Computed values

formula	system	method	ionization energy [eV]
MoSe2	sheet, two layers, turned 180°, Se over a hollow	LDA	5.2
cadmium(II) iodide	two-dimensional crystal, untwisted bilayer, I over a subsurface I site of the other layer	PBE+D3(BJ)	6.3